First-principles data

| crystal | space group | functional | density of states within about 0.4 eV of the Fermi level [states/eV per atom] |
|---|---|---|---|
| AgSbSe$_3$ | C2/m | HSE | 0.361 |